DFT results

Q: What does r2SCAN give for Ba2CuNiGe6 in Amm2?
A: The ΔH_f is -0.4 eV per atom.